r²SCAN+rVV10 run on MoPtSe4 (P2/m) finished: DOS near E_F (about ±0.2 eV) = 0.593 states/eV per atom
DFT-LDA run on hafnium monoboride (Fm-3m, cubic), at the lattice parameters of HfC finished: DOS near E_F (about ±0.2 eV) = 0.491 states/eV per atom, avg. Fermi velocity v_F = 7.288 10⁵ m/s
RPBE run on LuAsSe2Te2 (P-6m2) finished: DOS near E_F (about ±0.2 eV) = 0.736 states/eV per atom
GGA-PBEsol run on CuSnO2, 2D form, biaxial strain ε_∥ = -0.75% (remark: doubtful) finished: DOS near E_F (about ±0.2 eV) = 0.229 states/eV per atom
WC run on TaTi2VSi4 (Pmmm, orthorhombic) finished: DOS near E_F (about ±0.2 eV) = 0.547 states/eV per atom
DFT-LDA run on bct Sn (I4/mmm) finished: DOS near E_F (about ±0.2 eV) = 0.537 states/eV per atom, avg. Fermi velocity v_F = 15.37 10⁵ m/s, polycrystalline shear modulus in the Voigt-Reuss-Hill approximation = 13.61 GPa, isotropic Young's modulus in the Voigt–Reuss–Hill (VRH) scheme = 37.93 GPa, C11 = 66.53 GPa, C12 = 51.32 GPa [observed: Sn (I41/amd): shear modulus 19 GPa (single crystal), Young's modulus 55 GPa (298 K)]
WC run on Ta2WMo2 (I4mm, tetragonal) finished: DOS near E_F (about ±0.2 eV) = 0.498 states/eV per atom
GGA-PBE run on Fe2Au3Ni3 (Pmmm, orthorhombic) finished: DOS near E_F (about ±0.2 eV) = 1.188 states/eV per atom, spin polarisation in the vicinity of the Fermi level = -73.48 %, maximum local spin moment = 2.903 μB
DFT-LDA run on CaIn2 (P6_3/mmc, hexagonal), under biaxial strain of +2.4% in the (0001) plane finished: DOS near E_F (about ±0.2 eV) = 0.205 states/eV per atom, E(ε) − E(0) = 11.36 meV atom⁻¹, average in-plane normal stress (+ tensile, − compressive) = 2.876 GPa
r²SCAN run on HfVN2 (Pmmn, orthorhombic) finished: DOS near E_F (about ±0.2 eV) = 0.437 states/eV per atom, polycrystalline shear modulus in the Voigt-Reuss-Hill approximation = 157.5 GPa, isotropic Young's modulus in the Voigt–Reuss–Hill (VRH) scheme = 400.4 GPa, Hill-averaged Poisson ratio = 0.271, aggregate compressional wave velocity V_P = 6.878 km/s, polycrystalline shear wave velocity = 3.853 km/s
GGA-PBEsol run on rocksalt zirconium carbide (Fm-3m, cubic), under 10 GPa finished: DOS near E_F (about ±0.2 eV) = 0.150 states/eV per atom, orientationally averaged unscreened plasma frequency = 3.282 eV, direction-averaged ρλ = 29.75 10⁻¹⁶ Ω m²
GGA-PBE run on TaSiC2 (P6_3mc, hexagonal) finished: DOS near E_F (about ±0.2 eV) = 0.359 states/eV per atom